Calculated properties

CaHOF (space group Pmn2₁), (100) face, thickness t = 5.3 Å
functional: LDA
calculated minimum vertical band gap: 3.606 eV

Sc₅SeS₅ (space group P1̄), (010) face, thickness t = 10.9 Å
functional: WC
density of states within about 0.2 eV of the Fermi energy: 0.492 states/eV per atom

L12 TiAl3 (space group Pm-3m), Mg substituting for Ti, 1 in 8
functional: PET-OMat-S (machine-learned potential)
substitution energy: 1.53 eV

Sn₂Cu (space group Pnma), (001) face, thickness t = 11.7 Å
functional: PBEsol
calculated E_g: 0.00 eV

Ni₂Co₄Ru (space group I4mm), neutral V_{Ru}, 35-site supercell
functional: r2SCAN+rVV10
density of states within about 0.4 eV of the Fermi energy: 0.922 states/eV per atom
near-E_F spin polarization: -54.98 %
total magnetic moment per cell: 49.93 Bohr magnetons
maximum spin magnetic moment on a single atom: 2.113 Bohr magnetons

Pt₃Nb₂ (space group C2/m), Fe_{Pt} (next to 8 Nb and 4 Pt), substituted fraction x = 1/21
functional: SevenNet-0 (machine-learned potential)
substitution energy: 1.59 eV

TcSrO₃, film with its surfaces parallel to the (110) planes, thickness ≈ 10 Å, indices referred to the ordered cell
functional: r2SCAN
E_vac − E_CBM: 3.10 eV

Pt₃Ni₅Si₄ (space group I4̄2m)
functional: PET-OMat-S (machine-learned potential)
modulus of rigidity (Hill average): 46.58 GPa
E_VRH: 129.2 GPa
highest Γ-point phonon frequency of the simulation cell: 406.4 cm-1
Poisson's ratio from the Hill-averaged bulk and shear moduli: 0.387
v_L (polycrystal): 5.031 km s⁻¹
transverse acoustic velocity v_T in polycrystalline form: 2.161 km s⁻¹